Computed values

Crystal, Symmetry, Case, Theory, Result
Cu3Au-type Ir₃Ta, -, "Cd_Ta center, 1 of 8 replaced", rMS-RPBEl, electronic density of states near the Fermi level (within about 0.4 eV) 0.524 states/eV per atom
SnAg₂MgSe₄, I4̄, -, B1WC, computed largest spacing between adjacent energy levels near the Fermi level 1.194 eV; computed HOMO-LUMO energy gap ΔE_HL 1.194 eV
SnTi₂ZrS₈, P2/m, -, N12-SX, computed largest spacing between adjacent energy levels near the Fermi level 0.758 eV; computed HOMO-LUMO energy gap ΔE_HL 0.758 eV
BaH₄O₂Br₂, C2/c, -, r2SCAN+D3(BJ), computed largest spacing between adjacent energy levels near the Fermi level 5.228 eV; computed HOMO-LUMO energy gap ΔE_HL 5.228 eV
ZrTa3Ga2, Fmm2, "(110) surface, 8.9 Å film", r2SCAN, surface energy 2.33 J/m²
RuPS, P21/c, "Se substituting for S, 1 in 12", DSH+SOC, computed largest spacing between adjacent energy levels near the Fermi level 1.145 eV; computed HOMO-LUMO energy gap ΔE_HL 1.145 eV
Cs2SiH2F4, C2/m, -, SevenNet-l3i5 (machine-learned potential), softest optical mode frequency at q = 0 (negative if unstable) 44.51 cm-1
Al₅CoNb, P4/mmm, "Ir_Co center, 1 of 4 replaced", MS-B86bl, energy of substitution -0.83 eV